Computed values

stibnite Sb<sub>2</sub>S<sub>3</sub> (space group No. 62), Pd interstitial (Pd<sub>i</sub>) by r²SCAN+rVV10 -> Bader charge on Pd for defect charge state q = +4 0.41 e, Bader charge on Pd for defect charge state q = +2 0.25 e, Bader charge on Pd for defect charge state q = 0 0.00 e, Bader charge on Pd for defect charge state q = -2 -0.21 e
ZrHfO<sub>4</sub> (space group No. 4), Pd interstitial (Pd<sub>i</sub>), an ordered alloy by r2SCAN -> Bader charge on Pd for defect charge state q = -3 -0.95 e, Bader charge on Pd for defect charge state q = -4 -1.17 e